{"compound": "Fd-3m MgSc2S4(110) on P-3m1 CaMg2Sb2(10-11)", "method": "r2SCAN+rVV10", "work of separation [J/m^2]": 0.69, "d_min (film–substrate) [angstrom]": 2.37, "interfacial dipole energy [eV]": 0.12}